Calculated properties

a single Mo adatom on Cu(110) under 3% of biaxial tension
functional: RPBE
remark: not checked against measurements; the adatom is metastable, as it's lower once it enters or rearranges the surface
minimum activation energy for surface diffusion by hopping: 0.146 eV
second-lowest directional hopping barrier for surface diffusion: 1.209 eV
adatom–substrate atom exchange barrier: 0.170 eV